Computed values

When the reaction O-H* + SiH3(NSi2H6) → O-SiH3* + disilazane on a-SiO2 with a surface OH coverage of 4.1 per nm² (supercell area of 1.45 nm²) is calculated with r2SCAN+rVV10 (remark: one patch of a glass that a learned potential made; the slab has a lower form), the Bader charge of the reacting Si atom at the transition state is 2.89 e and the Bader charge of the reacting N atom at the transition state is -2.11 e.

We ran r2SCAN+rVV10 on the reaction Si-H* + HfCl4 → Si-Cl* + HfHCl3 on β-Si3N4(0001) with 6.0 Si-H and 6.0 NH per nm² (1.50 nm² cell) and found that its Bader charge of the reacting Si atom at the transition state is 3.08 e, its Bader charge of the reacting H atom at the transition state is -0.67 e, its Bader charge of the reacting Hf atom at the transition state is 2.40 e and its Bader charge of the reacting Cl atom at the transition state is -0.69 e.

We ran r2SCAN+rVV10 on the reaction SiCl4(g) → SiCl3* + Cl* (dissociative adsorption) at two neighbouring top atoms (bare C and bare C) on 4H-SiC(000-1) with all other sites capped by H (surface supercell of 0.98 nm²) and found that its Bader charge of the reacting Si atom at the transition state is 2.93 e and its Bader charge of the reacting Cl atom at the transition state is -0.67 e.

When the reaction SiMe3(NEt2) → SiMe3* + NEt2* (SiMe3(NEt2) = (diethylamino)trimethylsilane) on bare Mo(110) (1.12 nm² cell) is calculated with r2SCAN+rVV10, the Bader charge of the reacting Si atom at the transition state is 2.01 e and the Bader charge of the reacting N atom at the transition state is -1.18 e.